Calculated properties

* ScPt2B (P6_222, hexagonal): PBE E_f -0.93 eV per atom
* YbPd2 (Fd-3m, cubic): r²SCAN E_f -0.79 eV per atom
* ZrCuGe (Pnma): PBE E_f -0.60 eV per atom
* CsRb2TaTe5 (P1, triclinic): r2SCAN+rVV10 E_f -0.86 eV per atom
* MnRhAs (P-62m): r2SCAN+rVV10 E_f -0.53 eV per atom
* ThGeS (I4/mmm): r²SCAN E_f -1.59 eV per atom
* Tl2SiS3 (P-1): PBE E_f -0.60 eV per atom
* K5Ni2F12 (P4/m, tetragonal): r2SCAN+U E_f -2.53 eV per atom
* Al9O3N7 (R3m, rhombohedral): r²SCAN E_f -2.00 eV per atom
* Ta7Ni (Pm-3, cubic): PBE E_f 0.00 eV per atom
* NaNiCo2O6 (C2/m, monoclinic): r²SCAN E_f -1.32 eV per atom
* Li6ZrWO8 (P2): r²SCAN E_f -2.58 eV per atom
* Ba2Fe2Al2H13 (P-6): r²SCAN E_f -0.27 eV per atom
* K2CdSiTe4 (I-42m, tetragonal): r2SCAN+rVV10 E_f -0.74 eV per atom
* IrPS (Pca2_1, orthorhombic): PBE E_f -0.76 eV per atom
* UPS (I4mm, tetragonal): PBE E_f -1.19 eV per atom
* CoBeSi (P4/nmm): r²SCAN E_f -0.20 eV per atom
* Na5CuO2Se (P4/mmm, tetragonal): r2SCAN+rVV10 E_f -1.27 eV per atom
* Pt4AgHg3 (I4/mmm, tetragonal): r²SCAN E_f -0.02 eV per atom
* ScSbO4 (I4_1/a, tetragonal): r²SCAN E_f -2.45 eV per atom
* N2O4 (P2_1/c, monoclinic): r2SCAN+rVV10 E_f -0.23 eV per atom
* Gd2YAl3WO12 (P1, triclinic): r2SCAN+U E_f -3.32 eV per atom
* Cs2Ni(PO4)(OH) (P21/m): r²SCAN E_f -1.91 eV per atom
* TaNiGa (F-43m, cubic): PBE E_f -0.34 eV per atom